{"compound": "wurtzite CoO(0001) with 5.7 bridging OH per nm² (a model of cobalt's native oxide), carrying the product of Ru(dmbd)(CO)3 → Ru(dmbd)(CO)2* + CO", "system": "reaction Ru(dmbd)(CO)2* + H2 → Ru(dmbd)(CO)2(H2) (which leaves the surface), 1.40 nm² supercell", "method": "optB88-vdW//r2SCAN+rVV10", "remark": "not checked against measurements; other bonds change too; this method nearly closes the oxide's gap", "reaction energy (from the separated reactants to the adsorbed products) [eV]": 0.36, "reaction energy (from the separated reactants to the separated products) [eV]": 1.60, "desorption energy of the gaseous product [eV]": 1.24}
{"compound": "clean (110) facet of Ta", "system": "reaction MoF6 → MoF4* + F* + F* (in which further bonds part too), 1.23 nm² supercell", "method": "optB88-vdW//r2SCAN+rVV10", "remark": "not checked against measurements; other bonds change too", "reaction energy (from the separated reactants to the adsorbed products) [eV]": -7.17}
{"compound": "amorphous SiO2 with 4.1×10¹⁴ OH/cm²", "system": "reaction O-H* + Ru(EtCp)(NC4H4) → O-Ru(EtCp)* + pyrrole (Ru(EtCp)(NC4H4) = (ethylcyclopentadienyl)(pyrrolyl)ruthenium) at a full inhibitor layer of (dimethylamino)trimethylsilane (bound by SiMe3(NMe2) + H* → SiC3H9* + C2H7N; 2.8 per nm²), less one molecule per cell,, 1.45 nm² supercell", "method": "HSE06-D3(BJ)//r2SCAN+rVV10", "remark": "not checked against measurements; one patch of a glass that a learned potential made; the slab has a lower form", "reaction energy (from the separated reactants to the adsorbed products) [eV]": -0.03, "reaction energy (from the separated reactants to the separated products) [eV]": 1.06}
{"compound": "Si0.5Ge0.5(100), with OH on each dimer's Si and H on its Ge, on alternate sides of the row", "system": "reaction O-H* + Ru(EtCp)2 → O-Ru(EtCp)* + EtCpH (Ru(EtCp)2 = bis(ethylcyclopentadienyl)ruthenium), 1.22 nm² cell", "method": "HSE06-D3(BJ)//r2SCAN+rVV10", "remark": "not checked against measurements; one random arrangement of the alloy", "reaction energy (from the separated reactants to the adsorbed products) [eV]": 0.48, "reaction energy (from the separated reactants to the separated products) [eV]": 2.07, "reaction energy (from the separated reactants to the separated products, with the surface annealed) [eV]": 1.53, "desorption energy of the gaseous product [eV]": 1.60}
{"compound": "clean TiN(100)", "system": "reaction C4H3S* + H2 → thiophene + H* at a full inhibitor layer of thiophene (bound by thiophene → C4H3S* + ½ H2; 3.9 per nm²), 1.78 nm² supercell", "method": "RPBE//r2SCAN+rVV10", "remark": "r2SCAN+rVV10 missed its lab check on layers' densities and losses; other bonds change too", "reaction energy (from the separated reactants to the separated products) [eV]": -0.54, "desorption energy of the gaseous product [eV]": -1.05}
{"compound": "clean (0001) facet of Ru", "system": "reaction C11H19O2* + H2 → Hthd + H* at a full inhibitor layer of 2,2,6,6-tetramethyl-3,5-heptanedione (enol) (bound by Hthd → C11H19O2* + ½ H2; 1.9 per nm²), 1.57 nm² supercell", "method": "rev-vdW-DF2//r2SCAN+rVV10", "remark": "r2SCAN+rVV10 missed its lab check on layers' densities and losses", "reaction energy (from the separated reactants to the adsorbed products) [eV]": -0.74, "reaction energy (from the separated reactants to the separated products) [eV]": 0.47, "reaction energy (from the separated reactants to the separated products, with the surface annealed) [eV]": 0.28, "desorption energy of the gaseous product [eV]": 1.21}
{"compound": "bare noncrystalline HfO2", "system": "reaction Ru(tmm)(CO)3 → RuC7H6O3* (in which its C bonds to the surface's O; Ru(tmm)(CO)3 = tricarbonyl(trimethylenemethane)ruthenium), 1.19 nm² supercell", "method": "r2SCAN+rVV10", "remark": "not checked against measurements; one patch of a glass that a learned potential made", "reaction energy (from the separated reactants to the adsorbed products) [eV]": -1.52}
{"compound": "hydrogen-terminated silicon (110) surface with one H atom on each topmost Si", "system": "reaction Si-H* + MoCl5 → Si-MoCl4* + HCl, 1.25 nm² supercell", "method": "rev-vdW-DF2//r2SCAN+rVV10", "remark": "not checked against measurements", "reaction energy (from the separated reactants to the adsorbed products) [eV]": 0.53, "reaction energy (from the separated reactants to the separated products) [eV]": 0.70, "reaction energy (from the separated reactants to the separated products, with the surface annealed) [eV]": 0.40, "desorption energy of the gaseous product [eV]": 0.17}